Computed values

## ordered Ga<sub>0.4</sub>Al<sub>0.6</sub>As<sub>0.4</sub>Sb<sub>0.2</sub>P<sub>0.4</sub> (Cm, #8)
DFT-HSE06 results
remark: doubtful: it includes the strain energy of another functional's geometry
energy of mixing from Ga2Al3As2Sb3 and Ga2Al3As2P3 in the Cm structure: 22.21 meV/atom